Compound; Case; Method; Remark; E_seg^FS, substitutional solute from bulk TiSi₂ to the TiSi₂ fracture surface (negative = bound) [eV]
B substituting for Si at the metastable form of the coincidence interface of C54 TiSi2(001) with N-terminated TiN(111); one solute atom per 1.38 nm², matched at 7:19 surface cells, rotated by 4.2°, TiN strained by -3.1% and -3.6%, with a the shortest axis and c the longest; r²SCAN; "not checked against measurements; an idealized interface, with no sites tried inside the TiN; the clean interface may be only metastable; the fracture surfaces are metastable; may depend strongly on the coverage; the host has moments that may be an artifact; the conductor would break within itself first"; -2.12